Computed values

ωB97X-D3(BJ) gives gaseous ZnH(SMe)⁺ (doublet, cation of: hydrido(methanethiolato)zinc) a zero-point energy of 1.205 eV, a minimum harmonic frequency ω_min of 50 1/cm and a highest harmonic frequency of 3199 1/cm.